Simulation summary

When Al6 Ga1 In1 in Immm is calculated with PET-OMat-S (machine-learned potential), the modulus of rigidity (Hill average) is 18.83 GPa, the Hill Young's modulus E$_H$ is 51.12 GPa, the maximum phonon frequency at Γ (simulation cell) is 269.8 1/cm and the enthalpy of mixing ΔH$_{mix}$ from the Cmmm end members GaAl$_3$ and InAl$_3$ is 3.737 meV per atom. We ran MACE-MPA-0 (machine-learned potential) on IrRh2Al3 in P-3m1 and found that its modulus of rigidity (Hill average) is 105.3 GPa, its Hill Young's modulus E$_H$ is 272.4 GPa, its maximum phonon frequency at Γ (simulation cell) is 306.0 1/cm, its enthalpy of mixing ΔH$_{mix}$ from the Pm$\bar{3}$m end members IrAl and RhAl is -1.798 meV per atom, its Poisson's ratio (Voigt–Reuss–Hill average) is 0.293 and its polycrystalline longitudinal elastic wave velocity v$_l$ is 6.071 km/s. When Al1 In1 O3 in Cc is calculated with SevenNet-0 (machine-learned potential), the modulus of rigidity (Hill average) is 37.65 GPa, the Hill Young's modulus E$_H$ is 98.39 GPa, the Poisson's ratio (Voigt–Reuss–Hill average) is 0.307, the polycrystalline longitudinal elastic wave velocity v$_l$ is 5.763 km/s, the polycrystalline transverse sound velocity is 3.043 km/s and the Debye temperature Θ$_D$ from the average sound velocity is 406.2 K. We ran PET-MAD-S 1.6 (machine-learned potential) on Al3 As3 Ga3 P2 Sb1 in Cm and found that its modulus of rigidity (Hill average) is 40.67 GPa, its Hill Young's modulus E$_H$ is 101.7 GPa, its maximum phonon frequency at Γ (simulation cell) is 392.2 1/cm, its enthalpy of mixing ΔH$_{mix}$ from the Cm end members Ga$_6$P$_2$As$_3$Sb and Al$_6$P$_2$As$_3$Sb is -5.703 meV per atom, its Poisson's ratio (Voigt–Reuss–Hill average) is 0.250 and its Vickers hardness (empirical model) is 6.142 GPa.